Task: estimate the GGA-PBEsol result for Cr₂Tl (I4/mmm, No. 139).
Answer: formation energy 0.56 eV/atom